Calculated properties

monoclinic HfO2 [P21/c], W on Hf's site next to interstitial H, charge 0, spin 1/2, about C1 symmetry by DFT-HSE06 → combined contribution of all hydrogen atoms to the net spin magnetisation 0.00 electrons, combined contribution of all hafnium atoms to the net spin magnetisation 0.03 electrons, combined contribution of all oxygen atoms to the net spin magnetisation 0.19 electrons, combined contribution of all tungsten atoms to the net spin magnetisation 0.78 electrons
monoclinic ZrO2, C_i center, μ_tot(q = -1) = 1 μB, μ_tot(q = -2) = 0 μB, q = -1 in a metastable atomic configuration by HISS (remark: one charge is never the lowest (negative U); such values missed their lab check) → Eem for electron capture at q = -1 (vertical, if radiative) 1.07 eV, vertical optical transition energy for electron ionization at q = -2 3.44 eV
Ga DB backed by three As atoms near the In0.5Ga0.5As(110)/Al2O3 interface, 1.2 Å into the In0.5Ga0.5As from interface 1, the upper (110) face of In0.5Ga0.5As against Al2O3, total charge +1, reaction: Ga-H → bare Ga + H in a nearby bond by DFT-r2SCAN (remark: one path at one site in one model; the bonds that change differ from those named; not checked against measurements) → saddle-point energy relative to the isolated neutral passivated site and a hole at the top of the In0.5Ga0.5As valence band 1.26 eV, ΔEFS vs. neutral passivated site and a hole at the In0.5Ga0.5As valence band maximum 1.05 eV
amorphous In-Zn mixed oxide with a molar In-to-Zn ratio of 1:5, O atom (bonded to 1 In and 3 Zn; 3.94 Å from the defect) at an O vacancy (charge +2; the missing O was bonded to 2 In and 2 Zn; nearest metals Zn at 2.3 Å, Zn at 2.4 Å, In at 2.4 Å, In at 2.7 Å and Zn at 2.9 Å) by LAK on r2SCAN geometries (remark: such values missed their lab check; a learned potential made the glass) → C_Q(¹⁷O) -3.19 MHz
bare Ru(0001), one impact of a neutral 15 eV Ar atom, incident along the normal, on a line that passes 0.77 Å from Ru at the top and 1.30 Å from Ru 2.0 Å below the top, slab at 0 K, at the moment of the greatest force on the projectile by r2SCAN molecular dynamics (remark: one trajectory, not a mean) → F_projectile 35.4 eV/Å, projectile distance to the closest ruthenium atom 1.66 Å, signed depth of the projectile from the uppermost host atom (positive downward) -1.37 Å, E_kin of the projectile 3.50 eV
Si–O bond-breaking reaction in aqueous H2PO4⁻ etching of strained SiO2, modeled at Si(OH)2-O in the ring cluster Si(OH)2O(SiH2O), with 3 extra explicit water molecules and 1 M etchant, via an associative route by B3LYP-D4/C-PCM (remark: this method missed its lab check) → ΔG(lower → upper point) at T = 25 °C using the barrier-determining pair from ωB97M-V 2.0 kJ/mol
a-InGaZnO (In:Ga:Zn = 10:1:1), O atom (neighbours In at 2.05 Å (which has 5 O), In at 2.09 Å (6 O), In at 2.10 Å (4 O); 2.18 Å from the defect) at an O vacancy (charge +2; the missing O was bonded to 4 In; nearest metals In at 2.2 Å, In at 2.4 Å, In at 2.7 Å, In at 2.8 Å and In at 3.5 Å) by DFT-r2SCAN (remark: not checked against measurements; a learned potential made the glass; without the cell's charged background, about 0.2 eV higher per unit of positive charge; with the core hole its sign may differ) → initial-state ΔBE(O 1s) vs. the O mean in the defect-free film 0.13 eV, O 1s binding energy shift without final-state effects, relative to the same atom in the absence of the defect 0.59 eV
BF3 adsorbed on GaN(0001) with NH2 on 3/4 of the top Ga atoms and NH3 on the remaining 1/4, undissociated, 0.95 molecules/nm² by ωB97M-V//r2SCAN+rVV10 (remark: not checked against measurements; the slab has an unscreened polarization field) → energy of adsorption, negative when adsorption is favorable -1.10 eV
bare Co(0001) surface, band of the antisymmetric Mo-Cl stretch of Cl bonded to Co and Mo (one mode per cell) at the reacting site after the step MoCl5 → MoCl4* + Cl*, simulation cell of 0.8 nm² by rev-vdW-DF2 (remark: not checked against measurements; the product may have lower forms) → IIR per cell (E ⊥ surface) 0.7 km/mol
aqueous conversion of [Co(C2H6NO)(H2O)4]²⁺ (octahedral, singlet, ligand bound by 1 alcohol O and 1 amine N) to [Co(C2H7NO)(OH)(H2O)3]²⁺ (octahedral, singlet, ligand bound by 1 alcohol OH and 1 amine N, protonated at coordinated alcohol O), balanced by liquid water; ligand, in any protonation state: ethanolamine by LC-ωPBE-D3(BJ)/SMD//B3LYP-D4 with no outer waters (remark: not checked against measurements) → Gibbs energy change under standard-state conditions at 25 °C 3.4 kJ/mol
clean bixbyite In2O3(111), ligand transfer O* + NbF5 → O-NbF4* + F*, which hands F to a top In atom (originally bonded to 5 O), cell area 1.78 nm² by RPBE//r2SCAN+rVV10 (remark: not checked against measurements; a halogen has also taken the site of a surface O; includes a rearrangement of the surface) → ΔE from the separated reactants to the product -0.84 eV
Si-I, Bi_Si–Te_Si, total spin moment of 1 μB in the +2 charge state and 0 μB in the +1 charge state by DFT-HSE06 (remark: one charge is never the lowest (negative U); it has rearranged away from the named sites; the pair isn't bound at some charges) → (2+/1+) double donor level above the valence band 0.05 eV, (2+/1+) double donor level below the conduction band 1.09 eV